| compound | case | functional | remark | energy of the final state with respect to the neutral dangling bond plus free H2 [eV] |
|---|---|---|---|---|
| an N dangling bond (backed by three Ga) near the interface of HfO2 on GaN(0001) | 1.2 Å into the GaN from interface 2, the N face, (000-1), of GaN against HfO2, total charge 0, reaction: N• + H2 → N-H + H | RPBE | one path at one site in one model; the released atom ends up bonded, not free; the products have a lower arrangement; not checked against measurements | -0.59 |